| Formula | Space group | Case | Functional | Remark | Result |
|---|---|---|---|---|---|
| clean α-Al2O3(0001) | - | C atom (bonded to 3 H and Ga; C-Ga 1.99 Å) of intact adsorbed GaMe3, coverage 0.73 per nm² | r2SCAN ΔSCF on r2SCAN+rVV10 geometries | its lab check passed, but had no case like this; at best metastable, as a reacted form is lower | core-level C 1s binding energy (from the vacuum level of the adsorbate-free surface, calibrated to one measured line) 289.62 eV |
| an isolated pair of neutral As and Ru atoms | - | lowest electronic state found, relative to the separate atoms | scalar-relativistic Hartree-Fock | not checked against measurements | interaction energy (0.3 Å apart) 9092.4 eV; interaction energy (0.35 Å apart) 6067.1 eV; interaction energy (0.4 Å apart) 4227.5 eV; interaction energy (0.45 Å apart) 3069.0 eV; interaction energy (0.5 Å apart) 2201.2 eV; interaction energy (0.6 Å apart) 1165.0 eV |
| amorphous InGaZnO4 of low density (5.53 g/cm³) | - | O atom (bonded to 1 In, 1 Ga and 2 Zn; 3.20 Å from the defect) at interstitial H (charge +1; as a hydroxyl; nearest metals Ga at 2.4 Å, Ga at 2.6 Å, Zn at 2.6 Å, Zn at 2.9 Å and Ga at 3.0 Å) | r²SCAN | not checked against measurements; a learned potential made the glass; without the cell's charged background, about 0.2 eV higher per unit of positive charge; with the core hole its sign may differ | initial-state O 1s binding-energy shift (relative to its element's mean in the defect-free film) 0.35 eV; initial-state O 1s binding-energy shift (relative to the same atom without the defect) 0.43 eV |
| non-crystalline SiO2 with 4.1 surface OH groups per square nanometer | - | reaction C2H5O* → C2H4 + OH* at a full inhibitor layer of ethanol (bound by EtOH + OH* → C2H5O* + H2O; 3.4 per nm²), 1.45 nm² cell | transition-state theory on ωB97M-V//r2SCAN+rVV10 | r2SCAN+rVV10 missed its lab check on layers' densities and losses; one patch of a glass that a learned potential made; the slab has a lower form; with estimated vibrations | log10 of the rate constant of the forward reaction in s⁻¹ (250 °C) -12.1 |
| 4H-SiC | - | complex of a missing silicon atom and the hydrogen interstitial (V_Si–H_i), 4H polytype, charge -1, C3v symmetry | PBEsol at r2SCAN's lattice | the ground state's spin is unsure | bond length H-C (at the defect) 1.111 Å |
| CoSi2(111) without adsorbates, its outer trilayer consisting of one Co plane between two Si planes | - | surface Co atom (bonded to 7 Si, and to Mg of the adsorbate; 0.6 Å below the adsorbate-free surface's top heavy atom) beside intact adsorbed MgCp2, coverage 0.91 per nm² | r2SCAN ΔSCF on r2SCAN+rVV10 geometries | its lab check passed, but had no case like this; partly dissociated, with a bond stretched by over 18% | core-level Co 2p3/2 binding-energy shift (relative to the substrate's own line) -0.01 eV; initial-state part of the Co 2p3/2 shift (relative to the substrate's own line) 0.07 eV; final-state (screening) part of the Co 2p3/2 shift (relative to the substrate's own line) -0.08 eV |
| gaseous ZnBrI | - | name: bromoiodozinc | ωB97M-V//ωB97X-D3(BJ) | - | vertical ionization energy 9.96 eV |
| a free-standing (011) film of 8 cation layers cut from polar orthorhombic (Pca21) HfO2 | - | polar axis c, with 4 H2O taken up on each face per 37 Å² cell | r2SCAN+rVV10 | not checked against measurements | spacing between cation layers 1 and 2 (counted from the polarization's positive face) 1.618 Å; spacing between cation layers 2 and 3 (counted from the polarization's positive face) 1.848 Å; spacing between cation layers 3 and 4 (counted from the polarization's positive face) 1.783 Å; spacing between cation layers 4 and 5 (counted from the polarization's positive face) 1.802 Å; spacing between cation layers 5 and 6 (counted from the polarization's positive face) 1.787 Å; spacing between cation layers 6 and 7 (counted from the polarization's positive face) 1.766 Å |
| the gas-phase ligand exchange WF6 + Al(CH3)3 → W(CH3)F5 + Al(CH3)2F | - | - | transition-state theory with Eckart tunneling on PBE0-D3(BJ)//ωB97X-D3(BJ) | not checked against measurements | log10 of the rate constant in cm³ molecule⁻¹ s⁻¹ (100 °C, high-pressure limit) -18.0; log10 of the rate constant in cm³ molecule⁻¹ s⁻¹ (200 °C, high-pressure limit) -17.3; log10 of the rate constant in cm³ molecule⁻¹ s⁻¹ (300 °C, high-pressure limit) -16.8; log10 of the rate constant in cm³ molecule⁻¹ s⁻¹ (400 °C, high-pressure limit) -16.5 |
| RuO4 adsorbate on a bare germanium (100) substrate, p(2×2) buckled-dimer surface | - | coverage 0.78 per nm², reacted: its Ru on 1 Ge, 3 of its O on 1 Ge, 1 of its O on 2 Ge, inserted into a surface bond, and in the surface 2 Ge-Ge bonds opened | RPBE-D3//r2SCAN+rVV10 | the same calculation in r2SCAN+rVV10 missed its lab check; other products may be lower | reactive adsorption energy from the gas (negative if exothermic) -2.09 eV |
| amorphous oxide with a metal composition of In:Ga:Zn = 4:2:3 | - | O atom (bonded to 2 In and 1 Zn; 3.88 Å from the defect) at an O vacancy holding one H (charge -1; as H on metal; the missing O was bonded to 1 In, 1 Ga and 2 Zn; nearest metals Ga at 1.7 Å, Zn at 2.1 Å, In at 2.5 Å, Zn at 2.9 Å and Zn at 3.5 Å) | HSE06 on r2SCAN geometries | such values missed their lab check; a learned potential made the glass; it may ionize in a larger cell; metals trap two of the electrons, and in HSE06 such forms are almost never as stable as charge +1 | quadrupole coupling C_Q of ¹⁷O 5.27 MHz |
| cubic Si | Fd-3m | 90° Shockley partial dislocation with an N interstitial, Burgers vector 1/6⟨112⟩, line along ⟨110⟩, glide plane (111), core structure: glide set, with the single-period reconstruction, one defect per 15.4 Å of line | r²SCAN | not checked against measurements | transition level above the bulk valence band (0/-1, at the core) 0.43 eV; transition level above the bulk valence band (+1/0, in the bulk) 0.24 eV; transition level above the bulk valence band (0/-1, in the bulk) 0.57 eV |